Compound  Symmetry  Method  Energy of mixing from BiInS3 and BiInTe3 in the R3m structure [meV/atom]
Bi2In2Te3S3  Pm  SCAN+rVV10  39.19